When the recoil ejection of O from the surface of α-quartz SiO2(0001) with 9.7 F per nm² (primary knock-on atom O, 1.87 Å deeper than the outermost atom, 2 O–Si bonds to the slab, directed along the normal toward vacuum, 1.44 nm² cell, 0 K) is calculated with r2SCAN meta-GGA (remark: not checked against measurements), the unrelaxed removal energy of neutral O (all atoms fixed) is 9.51 eV.
We ran RPBE on r²SCAN geometries on the recoil ejection of Cu from the surface of adsorbate-free Cu(111) (kick along the outward normal to the Cu atom, which has 9 Cu-Cu bonds to the surface and is outermost, 0.66 nm² cell at 0 K) (remark: the same calculation in r2SCAN missed its lab check on differences between elements' cohesive energies) and found that its unrelaxed removal energy of neutral Cu (all atoms fixed) is 3.53 eV.